DFT results

rhombohedral BaTiO3, interstitial Cr (Cr_i) by r2SCAN (remark: a lower state may be missing) => local moment on the Cr atom (charge +4, in its PAW sphere) 1.69 μB, local moment on the Cr atom (charge +3, in its PAW sphere) 2.43 μB, local moment on the Cr atom (charge +2, in its PAW sphere) 3.10 μB
anatase TiO2 [No. 141], Cr on the Ti site (Cr_Ti) by r2SCAN => local moment on the Cr atom (charge -1, in its PAW sphere) 2.56 μB
wurtzite AlN, Cr on the Al site (Cr_Al) by r2SCAN => local moment on the Cr atom (charge +2, in its PAW sphere) 1.01 μB, local moment on the Cr atom (charge +1, in its PAW sphere) 1.84 μB, local moment on the Cr atom (charge 0, in its PAW sphere) 2.52 μB, local moment on the Cr atom (charge -1, in its PAW sphere) 3.12 μB, local moment on the Cr atom (charge -2, in its PAW sphere) 3.51 μB
tetragonal PbTiO3 [P4mm], Cr on Ti's site by r2SCAN => local moment on the Cr atom (charge -1, in its PAW sphere) 2.57 μB
HfO2 [No. 137], Cr on the Hf site (Cr_Hf) by r2SCAN (remark: this charge state isn't settled) => local moment on the Cr atom (charge +1, in its PAW sphere) 0.96 μB, local moment on the Cr atom (charge 0, in its PAW sphere) 1.81 μB, local moment on the Cr atom (charge -1, in its PAW sphere) 2.66 μB, local moment on the Cr atom (charge -2, in its PAW sphere) 3.37 μB
monoclinic ZrO2 [No. 14], Cr on the Zr site (Cr_Zr) by r2SCAN => local moment on the Cr atom (charge 0, in its PAW sphere) 1.93 μB, local moment on the Cr atom (charge -1, in its PAW sphere) 2.65 μB, local moment on the Cr atom (charge -2, in its PAW sphere) 3.30 μB